When KLi₃TiS₄ (P4̄3m, cubic) is calculated with PET-MAD-S 1.6+D3(BJ) (machine-learned potential), the G_Hill is 6.72 GPa, the Hill Young's modulus E_H is 18.62 GPa, the stiffness matrix element C11 is 46.13 GPa, the stiffness matrix element C12 is 17.28 GPa, the stiffness matrix element C44 is 3.80 GPa and the ν_VRH is 0.385.